Calculated properties

* Ag3Cd2AsO6 (space group C2/m), +3.6% shear strain between [010] and [100]: PBEsol DOS near EF (about ±0.4 eV) 0.149 states/eV per atom, strain energy per atom 1.986 meV atom⁻¹, τ_shear 1.282 GPa
* TaAg2Al2Ge (space group I4/mmm): LDA DOS near EF (about ±0.4 eV) 0.388 states/eV per atom
* pyrite-type manganese ditelluride (space group Pa-3): r²SCAN+rVV10 DOS near EF (about ±0.4 eV) 0.387 states/eV per atom, largest on-site spin moment 4.403 μB, total-energy difference E − E_R-3m 31.46 meV atom⁻¹; vs measured: ordered moment = 5 μB (cubic, for Mn, 4.2 K)
* NbZrW2C4 (space group Imma), Imma order with 62% unlike pairs: PBEsol DOS near EF (about ±0.4 eV) 0.389 states/eV per atom, maximum zone-centre vibrational frequency of the computational cell 755.0 cm^-1, energy relative to the P2/m ordering 52.14 meV atom⁻¹
* ordered Sn1.5Si0.5Pb (space group P3m1), on the lattice of Sn3Ge2Si: LDA DOS near EF (about ±0.4 eV) 0.165 states/eV per atom
* Ti4InAs3 (space group P63/mmc), +3% biaxial strain in the (11-20) plane, other dimensions held: mBEEF DOS near EF (about ±0.4 eV) 0.712 states/eV per atom
* TaCoIrAl5 (space group P2), P2 order: HSE06 DOS near EF (about ±0.4 eV) 0.354 states/eV per atom
* Mo2IrNiSi2 (space group F-43m): TM DOS near EF (about ±0.4 eV) 0.954 states/eV per atom
* Ag8CuBi3 (space group P3m1): MS-B86bl (remark: doubtful) DOS near EF (about ±0.4 eV) 0.356 states/eV per atom
* Zn3CdHfO6 (space group R3m): r²SCAN-L DOS near EF (about ±0.4 eV) 0.271 states/eV per atom
* C4N5S3 (space group P-1), +2% uniaxial strain along [010]: LDA DOS near EF (about ±0.4 eV) 0.184 states/eV per atom
* Bi2Sn3P6 (space group R3m), on the lattice of Bi2Sn3As6: vdW-DF-cx DOS near EF (about ±0.4 eV) 0.249 states/eV per atom
* FeCo10Ni (space group Pmm2), at 15 GPa: r2SCAN DOS near EF (about ±0.4 eV) 0.743 states/eV per atom, spin polarisation of the electronic states near the Fermi level -65.60 %, largest on-site spin moment 2.629 μB
* ordered In1.5Ga2.5C3 (space group Pm): r2SCAN DOS near EF (about ±0.4 eV) 0.064 states/eV per atom
* ZrMn6GaSn5 (space group P-6m2): HSE06 DOS near EF (about ±0.4 eV) 0.327 states/eV per atom, spin polarisation of the electronic states near the Fermi level -18.86 %, largest on-site spin moment 4.150 μB
* GaB5N3P3 (space group Cm): HSE06 DOS near EF (about ±0.4 eV) 0.115 states/eV per atom